Computed values

* β-magnesium dichloride, Se_Cl, under +1% of biaxial strain in the (0001) plane, 1 in 36: rVV10 unit cell dimension a 3.693 Å, c-axis lattice parameter 5.743 Å, mean dopant–neighbour distance over the 3 closest atoms 2.627 Å, volume change per atom -0.058 %